Formula & Symmetry & Case & Method & ΔEf [eV per atom] \\
\hline
SnGeSiS6 & P1, triclinic & - & r2SCAN+rVV10 & -0.6 \\
Mg2GeO4 & Imma & no spin & r²SCAN & -2.6 \\
Mn8Si & Cmcm, orthorhombic & - & r²SCAN & -0.1 \\
Sr3PtC2 & R3m, rhombohedral & - & r²SCAN & -0.2 \\